Simulation summary

wurtzite aluminium nitride was studied in DFT (PBE), where its calculated energy band gap equals 4.01 eV. As measured, AlN (P63mc) has a band gap of 6.2 eV (2H, 300 K).
orthorhombic AgW3(0 1 0) [Cmmm, #65] (film 6.6 angstroms in thickness) was studied in r2SCAN+rVV10 (remark: doubtful: it includes the strain energy of another functional's geometry), where its specific surface energy equals 2.93 J/m².
monoclinic Zr2TiSiO8 [C2/m, #12] was studied in MACE-MPA-0 (machine-learned potential), where its GH equals 104.6 GPa, its Young's modulus (Voigt–Reuss–Hill average) equals 269.5 GPa, its Γ-point frequency of the computational cell's topmost phonon branch equals 780.8 cm⁻¹, its Voigt-Reuss-Hill Poisson ratio ν_VRH equals 0.288, its longitudinal acoustic velocity (polycrystalline average) equals 8.593 km s⁻¹ and its vt (polycrystal) equals 4.687 km s⁻¹.
Within MACE-MPA-0 (machine-learned potential), NiAs-type nickel bismuthide(10-10) [P6_3/mmc, #194] (film 7.2 angstroms in thickness) is found to have a specific surface energy of 0.67 J/m².